Calculated properties

Crystal; Space group; Theory; Remark; Magnetic moment [μ_B/atom]; expt.
Fe₂O₃; No. 12; r2SCAN+U; -; 0.50; Fe2O3 (maghemite (γ)): saturation moment per atom 0.5 μB
RbCu₂VS₄; No. 40; r²SCAN; -; 0.00; -
Na₂Co₅O₁₀; No. 11; r2SCAN+U+rVV10; -; 0.00; -
Rb₂Sn₂O₃; No. 166; HSE06; -; 0.00; -
K₃Nb₆O₁₆; No. 12; r²SCAN; -; 0.00; -
Ca₂C₃; No. 205; r²SCAN; -; 0.00; -
Ba₂Sc₆C₃Te₆; No. 162; r²SCAN; -; 0.00; -
LaBiW₂O₉; No. 15; r²SCAN; -; 0.00; -
Nb2SiS4F3; R3m; vdW-DF3-opt2; -; 0.00; -
CsSr₃Zn₃Si₂₀; No. 131; r²SCAN; -; 0.00; -
RaCa₇W₇MoO₃₂; No. 5; r2SCANh; -; 0.00; -
Sc₄SnS₃; No. 58; r²SCAN; -; 0.00; -
Y₂Ir₂O₇; No. 227; r²SCAN; -; 0.18; -
CoNiGe; No. 194; r²SCAN; -; 0.00; -
SrNiSi₂O₆; No. 15; r2SCAN+U; -; 0.00; -
LaY₂Hf₆N₉; No. 162; r²SCAN; -; 0.00; -
Os₂Be₂SiPH; No. 1; r²SCAN; -; 0.00; -
CaV₂O₆; No. 60; r²SCAN; -; 0.00; -
ThTc; No. 63; r²SCAN; the magnetic order is undecided; 0.14; -
V4Pd2C3; P-3m1; r²SCAN; -; 0.00; -
Rh₂O₃; No. 167; r²SCAN; -; 0.00; -
BaAc₂Al₂TiO₉; No. 156; r²SCAN; -; 0.00; -
AgMg₂GaSe₄; No. 121; r2SCAN+rVV10; -; 0.00; -
TiRu₃Al₂; No. 164; r²SCAN; -; 0.00; -
SrLuCuS₃; No. 63; r²SCAN; -; 0.00; -
CdZnSeS; No. 16; r²SCAN; -; 0.00; -
K₃TaTe₄; No. 217; r2SCAN+rVV10; -; 0.00; -
TbPdGa; No. 62; r²SCAN; 4f moments left out; 0.00; -
PbTiGe₄O₁₂; No. 162; r2SCAN+rVV10; -; 0.00; -
BiZn₂O₂(PO₄); No. 62; r²SCAN; -; 0.00; -
HfSiO₄; No. 63; r²SCAN; -; 0.00; -
Ru₃Rh; No. 12; r²SCAN; -; 0.00; -